compound; space group; theory; result
Os₂LaBaN₄; I4/mmm, tetragonal; r²SCAN; net spin moment 0.00 μB/atom
Mn₂CrP₁₂; C2/c, monoclinic; HSE06; computed band gap E_g 0.93 eV
ThGe₂N₄; I4̄, tetragonal; r²SCAN; "clamped-ion dielectric permittivity ε(∞) 5.98; min. optical phonon freq. 129 1/cm; maximum phonon frequency ω_max at Γ (with NAC) 835 1/cm; width of the negative-permittivity region between 770 and 1250 cm⁻¹ 2 1/cm"
Mo₃Tl₂Te₃; Cmcm, orthorhombic; r2SCAN+rVV10; atomic volume 26.3 Å3/atom